Computed values

We ran r²SCAN-L on the Ta-W-Cr compound Ta₄WCr [P4/mmm] and found that its density of states within about 0.2 eV of the Fermi level is 1.070 states/eV per atom.